Formula; Symmetry; Case; Theory; Remark; Result
bismuth iron oxide (Bi3FeO6); Cmc2_1, #36; (110) surface plane; the study of adsorption in HSE06 (starting from r2SCAN's structures); -; DFT-HSE06 adsorption energy of atomic hydrogen -0.54 eV
potassium cadmium arsenide (K4CdAs2); R-3m, #166; -; a fit to the RPA's screening (on r2SCAN's bands); -; range-separation parameter μ 1.02 Å⁻¹
iron cobalt germanide (Fe12CoGe3); Pm-3m, #221; -; r²SCAN; -; mean atomic volume 12.0 Å³/atom
HfNiGa; P-62m; (10-11) surface, no spin; r²SCAN; -; work function φ 3.71 eV
lanthanum scandium silicide (La2ScSi2); P4/mbm, #127; -; r²SCAN; -; ΔE_f -0.75 eV/atom
potassium tetratitanate; C2/m, #12; -; r2SCAN+rVV10; -; net spin moment 0.00 μB/atom
palladium sulfite(010) surface; C2/m, #12; -; r2SCAN+rVV10; -; ionization potential 6.78 eV
barite-type barium fluoroberyllate; -; -; r²SCAN; -; "shear modulus μ 19 GPa; modulus of elasticity 52 GPa"
In2SbP; I-42d, #122; -; r²SCAN; -; "shear modulus μ 28 GPa; modulus of elasticity 71 GPa"
Y4Al2O9; P21/c; Fe on Al's site; r2SCAN, against HSE06's band edges; -; "donor CTL below the CB minimum 4.27 eV; acceptor ionization energy ΔE_A from the valence band edge 4.10 eV; depth of the deepest CTL from the closest band edge 1.93 eV; peak emission energy E_em of the defect 2.89 eV; classical capture barrier 1.73 eV"
Ag2SiS3; P21/c; -; HSE06; -; ΔE_f -0.48 eV/atom
yttrium pentaphosphide(10-1) surface; P2_1/m, #11; -; r²SCAN; on (10−1), next to P and Y; "kinetic barrier to dissociation of surface-bound H2 with the r2SCAN meta-GGA 1.13 eV; H2 dissociation barrier starting from the gas-phase molecule at the r2SCAN level 0.907 eV; E_FS(H2 dissociation, adjacent fragments, r²SCAN) 0.61 eV; transition-state (TS) energy for H2 splitting at the r2SCAN level 0.91 eV"
B3 beryllium telluride; -; -; r²SCAN; -; mean atomic volume 22.6 Å³/atom
L10 manganese aluminum(201) surface; -; -; r²SCAN; -; work function φ 4.28 eV
AgCdGaTe3; Cm; -; G0W0 with spin-orbit coupling; -; computed band gap 0.73 eV
AlSiS; R-3m, #166; -; r²SCAN; -; r2SCAN electronic dielectric constant 6.54
thallium nickel fluoride (TlNiF6); R-3, #148; -; r2SCAN+rVV10; -; net spin moment 0.00 μB/atom
mercury arsenide (HgAs2); C2/m, #12; -; r2SCAN+D4; -; bulk modulus B_0 35 GPa
copper(I) dicyanamide(130) surface; Cmcm, #63; -; r2SCAN+rVV10; perhaps lowered by a distortion; surface energy γ 0.19 J m-2
Mn5Ge3; P63/mcm; (10-12) surface; RPBE; -; ΔE_O (RPBE) -0.384 eV
rock-salt strontium sulphide; -; -; G0W0 from r2SCAN, before the exciton; -; computed G₀W₀ quasiparticle gap (excitonic effects neglected) 4.41 eV
intermetallic ZrIrZn; Pnma, #62; -; r²SCAN; -; bulk modulus B_0 164 GPa
CeCoSi; P4/nmm; -; r²SCAN; -; "shear modulus μ 41 GPa; modulus of elasticity 103 GPa"
indium hafnium nitride (InHf3N2); P6_3/mmc, #194; (0001) surface plane, sites: 1; RPA, on RPBE's structures; -; E_ads(H) from the RPA -1.21 eV
intermetallic TaZn3(100) surface; Pm-3m, #221; -; r²SCAN; -; surface energy γ 2.15 J m-2
Sr2SbCl(0001) surface; R-3m, #166; -; r²SCAN; -; ionization potential 3.34 eV
zirconium ruthenium carbide (ZrRu3C); Pm-3m, #221; -; r²SCAN; -; net spin moment 0.00 μB/atom
ZrSi2-type hafnium digermanide(021) surface; -; -; RPBE; -; ΔE_H (RPBE) 0.07 eV
perovskite lanthanum lutetium oxide; -; -; r2SCAN+rVV10; -; mean atomic volume 14.5 Å³/atom
cadmium titanium oxide (Cd2Ti3O8); P6_3mc, #186; -; HSE06; -; computed band gap 3.90 eV
praseodymium bismuth telluride (Pr5Bi4Te); I4/m, #87; -; r²SCAN; 4f moments left out; net spin moment 0.00 μB/atom
Cs2O2; Immm; -; r²SCAN; -; net spin moment 0.00 μB/atom